We ran r2SCAN on a monoclinic Sn2Te5(100) slab in C2/m and found that its ionization potential is 4.8 eV.
We ran r2SCAN on the (311) surface of Mg6TiO8 in Fm-3m (remark: may be polar) and found that its surface energy γ is 2.0 J m-2.
We ran r2SCAN on orthorhombic Tb4Pt3Zn in Pmm2 and found that its formation energy per atom is -1.1 eV/atom.
We ran r2SCAN on orthorhombic disodium ditungstate in Cmc21 and found that its D_calc is 6.32 g/cm^3, its formation energy ΔEcp relative to the most competing phases is 9 meV per atom and its cohesive energy (E_coh) is 5.78 eV/atom.
We ran r2SCAN on a neutral Cu-site vacancy (VCu) in orthorhombic K2CuNbSe4 in Fddd and found that its net magnetic moment of the vacancy supercell relative to the pristine supercell is 0.00 μ_B.
When orthorhombic Li2BaAu3 in Cmcm is calculated with PBEsol, the modulus of rigidity (G) is 20 GPa and the modulus of elasticity in tension is 52 GPa.
When monoclinic Mg2CdSe3 in Cc is calculated with r2SCAN, the D_calc is 4.07 g/cm^3, the formation energy ΔEcp relative to the most competing phases is 4 meV per atom and the cohesive energy (E_coh) is 3.24 eV/atom.
When cubic Sc3TiO6 in Ia-3 is calculated with r2SCAN, the formation energy per atom is -3.7 eV/atom.
When the (01-18) surface of CdGaSbTe in R3m is calculated with r2SCAN+rVV10, the semilocal electron affinity χ = E_vac − EC is 4.67 eV and the semilocal ionization energy is 5.00 eV.
When the (131) surface of Sc6N5 in C2/m is calculated with LDA, the work function Φ is 3.0 eV.
When cubic caesium potassium antimonide is calculated with r2SCAN, the high-frequency dielectric constant ε∞ (r2SCAN) is 6.10.
When an orthorhombic YAgSe2(012) slab in P212121 is calculated with r2SCAN, the surface energy γ is 0.6 J m-2.
We ran r2SCAN+U on triclinic Lu16Cu15CoO48 in P-1 and found that its D_calc is 8.77 g/cm^3 and its formation energy ΔEcp relative to the most competing phases is 72 meV per atom.
When MnGaSi in I4/mmm is calculated with r2SCAN, the magnetization M is 0.0 μB/atom.
We ran r2SCAN on monoclinic Mg7Al22O40 in Cm and found that its modulus of rigidity (G) is 112 GPa and its modulus of elasticity in tension is 284 GPa.
When tetragonal Ba24AlV7O40 in I-4m2 is calculated with r2SCAN+U (remark: the magnetic order is undecided), the magnetization M is 0.0 μB/atom.
When tetragonal AgHg2GaTe4 in I-42m is calculated with r2SCAN+rVV10, harmonic, the lowest Γ-point optical phonon frequency (r2SCAN, negative if imaginary) is 19 cm⁻¹, the highest Γ-point phonon frequency without LO-TO splitting (r2SCAN) is 198 cm⁻¹, the minimum r2SCAN phonon frequency at cell-doubling zone-boundary points (negative if imaginary) is 12 cm⁻¹, the r²SCAN minimum phonon frequency (negative if imaginary, otherwise set to 0) is 0 cm⁻¹, the ω_max (r2SCAN) is 205 cm⁻¹ and the average phonon frequency ⟨ω⟩ calculated with r2SCAN is 100 cm⁻¹.
When rhombohedral ScMoN2 in R-3m is calculated with r2SCAN, the magnetization M is 0.0 μB/atom.
We ran HSE06 on monoclinic RuPS in P21/c and found that its Nv*K* for holes (HSE06) is 2.1, its smallest eigenvalue of the HSE06 hole effective mass tensor is 0.37 m_0, its largest principal hole effective mass (HSE06) is 4.76 m_0, its smallest HSE06 direct gap between the top two valence bands near the band edge is 0.05 eV, its assured p-type complexity factor at the HSE06 level is 2.1 and its assured valence-band density of states effective mass at the HSE06 level is 1.34 m_0.
When an orthorhombic VMn2B4(015) slab in Immm is calculated with r2SCAN, the work function Φ is 4.6 eV.
When Ni16GaSn15O48 in R3 is calculated with r2SCAN+U, the D_calc is 6.68 g/cm^3, the formation energy ΔEcp relative to the most competing phases is 64 meV per atom and the density of states at the Fermi energy is 0.16 per eV per atom.
When tetragonal PbMg11Cd4Te16 in I-42m (treated as non-magnetic) is calculated with HSEsol, the formation energy per atom is -0.8 eV/atom.
When a rhombohedral Bi3O3S(11-23) slab in R-3 is calculated with r2SCAN (remark: perhaps lowered by a distortion), the surface energy γ is 0.3 J m-2.
When cubic Ti8BN7 in Fm-3m is calculated with r2SCAN, the D_calc is 5.27 g/cm^3, the cohesive energy (E_coh) is 6.61 eV/atom and the density of states at the Fermi energy is 0.334 per eV per atom.